First-principles data

We ran r²SCAN on Sr2NiNbO6 (space group I4/mcm, no. 140) and found that its calculated smallest direct band-gap energy Eg,dir is 0.87 eV.
We ran r²SCAN on U2AsP (space group R-3m, no. 166) and found that its maximum magnetic moment on an individual atom is 2.29 Bohr magnetons, its net magnetization is 0.00 T, its magnitude of the spin polarisation of the Fermi-level density of states is 0.0 % and its lowest energy among non-FM spin configurations, referenced to FM is -10 meV per magnetic atom.
We ran GGA-PBE on MAX-phase Mn2GaC and found that its density ρ is 7.17 g cm⁻³, its ΔE vs. competing phases is -31 meV atom⁻¹, its atomization energy per atom is 4.71 eV atom⁻¹ and its DOS at EF is 0.59 per eV per atom. Measurements on Mn2GaC (P63/mmc) find a density of 6.96 g/cm³ (theoretical density from lattice parameters).
When RbPF6 (space group Cmc21, no. 36) is calculated with r²SCAN, the calculated energy band gap is 8.50 eV.
When SrZnSbH (space group Pmn21, no. 31) is calculated with HSE, the calculated smallest direct band-gap energy Eg,dir is 2.12 eV, the density ρ is 5.30 g cm⁻³ and the ΔE vs. competing phases is 22 meV atom⁻¹.
When Ti4CoNi5Sn4 (space group I-42m, no. 121) (double counting: fixed, kelvin: 600) is calculated with PBEsol+DMFT at 600 K with a fixed double counting, paramagnetic, the paramagnetic DMFT band gap is 0.0 eV, the DMFT mass renormalization is 1.8, the linear specific-heat coefficient γ (DMFT, per f.u.) is 34.7 mJ/(mol K²), the largest dynamically screened local magnetic moment along a single axis in the paramagnetic phase (DMFT) is 0.9 Bohr magnetons and the largest single-axis instantaneous local moment from dynamical mean-field theory is 1.63 Bohr magnetons.
When CoBe2 (space group I4/mmm, no. 139) is calculated with GGA-PBE, the total magnetic moment per atom is 0.00 Bohr magnetons per atom.
When CsKBe2O3 (space group Fmm2, no. 42) is calculated with r²SCAN, the enthalpy of formation is -2.26 eV atom⁻¹.
We ran r²SCAN+rVV10 on Cs2ZnOs(CN)6 (space group Fm-3m, no. 225) and found that its enthalpy of formation is -0.27 eV atom⁻¹.
When Sc6NiSi2 (space group I4/mcm, no. 140) is calculated with GGA-PBE, the mean atomic volume is 20.0 A^3/atom.
When CsSr2GdTe4 (space group I4/mmm) is calculated with r²SCAN+rVV10, the mean atomic volume is 38.5 A^3/atom.
When VNi2Be (space group P4/mmm, no. 123) is calculated with r²SCAN, the modulus of rigidity is 115 GPa and the modulus of elasticity is 292 GPa.
When HfTiMo (space group Cmcm, no. 63) is calculated with GGA-PBE, the compression modulus is 146 GPa.
When Rb2AgInCl6 double perovskite (space group Fm-3m, no. 225) (gap: HSE06, wavelength: 589, thickness: 500) is calculated with r²SCAN+rVV10 with independent particles and HSE06's gap, at long wavelengths, the long-wavelength refractive index (IPA) is 1.81 and the Δn(ω→0) in the IPA is 0.000.
We ran r²SCAN+U+rVV10 on Mn(OH)3 (space group Cc, no. 9) and found that its density ρ is 3.41 g cm⁻³ and its ΔE vs. competing phases is 20 meV atom⁻¹.
We ran HSE on BaIBr (space group Pnma, no. 62) and found that its total magnetic moment per atom is 0.00 Bohr magnetons per atom.
We ran r²SCAN on Rb3Ag2Cu2O8 (space group P-1, no. 2) and found that its density ρ is 4.63 g cm⁻³, its ΔE vs. competing phases is 60 meV atom⁻¹, its atomization energy per atom is 3.34 eV atom⁻¹ and its DOS at EF is 0.44 per eV per atom.
When Al2(HPO4)(H2PO4)(PO4) (space group P1) is calculated with DD-r²SCANH, the smallest vertical gap relative to the band gap Eg, both from DD-r2SCANH is 0.00 eV.
We ran HSE on CsAuF4 (space group I4/mcm) and found that its calculated smallest direct band-gap energy Eg,dir is 4.83 eV.
We ran r²SCAN+U on Na3CuFe2O6 (space group P-3m1) and found that its enthalpy of formation is -1.59 eV atom⁻¹.
When W7Os3B2C6 (space group P-6m2, no. 187) (no spin) is calculated with r²SCAN, the mean atomic volume is 10.9 A^3/atom.
We ran r²SCAN on SrFe2O6 (space group P-31m, no. 162) and found that its mean atomic volume is 12.3 A^3/atom.
When Na3TiSb2 (space group Ibam, no. 72) is calculated with r²SCAN, the maximum magnetic moment on an individual atom is 0.96 Bohr magnetons, the net magnetization is 0.00 T and the lowest energy among non-FM spin configurations, referenced to FM is -3 meV per magnetic atom.
When LiCaBi (space group P4/nmm) is calculated with HSE, the calculated smallest direct band-gap energy Eg,dir is 1.37 eV.